Computed values

At the r²SCAN level, CoNiPd$_{6}$Si$_{4}$ (No. 189) shows an energy of formation of -0.58 eV per atom.